Calculations on an In atom (bonded to 5 O; to 6 O without the defect; 3.60 Å from the defect) at interstitial H (charge -1; as a hydroxyl; nearest metals In at 2.4 Å, In at 2.7 Å, In at 2.7 Å, In at 2.8 Å and Zn at 2.8 Å) in amorphous In-Zn oxide (In:Zn = 2:1) with r²SCAN (remark: such values missed their lab check, which had only other elements; a learned potential made the glass; the structure isn't a minimum in HSE06; it may ionize in a larger cell; metals trap two of the electrons, and in HSE06 such forms are almost never as stable as charge +1) yield a ¹¹⁵In quadrupole coupling C_Q (eQV_zz/h) of -290 MHz and an electric-field-gradient (EFG) asymmetry η of 0.30.